Simulation summary

We ran r2SCAN meta-GGA on a regular O atom near the interface of amorphous Al2O3 on bixbyite In2O3(001) (3.0 Å into the amorphous Al2O3 from interface 1, total charge +1, reaction: O-H → H on another O, sought towards the channel's middle) (remark: one path at one site in one model; only H's modes are counted, with one too many at the saddle; not checked against measurements) and found that its zero-point correction to the forward barrier (with hydrogen) is -0.094 eV, its zero-point correction to the forward barrier (with deuterium) is -0.066 eV, its zero-point correction to the reverse barrier (with hydrogen) is -0.084 eV, its zero-point correction to the reverse barrier (with deuterium) is -0.059 eV, its zero-point correction to the reaction energy (with hydrogen) is -0.010 eV and its zero-point correction to the reaction energy (with deuterium) is -0.007 eV. We ran r2SCAN+rVV10 on the reaction O-H* + MoO2Cl2 → O-MoO2Cl* + HCl (first ligand exchange) on AlN(10-10), with one OH on each top Al and one H on each top N (0.93 nm² cell) and found that its H-Cl distance at the transition state (a bond that the reaction forms) is 1.45 Å, its Mo-O distance at the transition state (a bond that the reaction forms) is 1.96 Å, its O-H distance at the transition state (a bond that the reaction breaks) is 1.34 Å, its Mo-Cl distance at the transition state (a bond that the reaction breaks) is 3.09 Å and its lower bound on the transition state's imaginary frequency is 363 cm-1.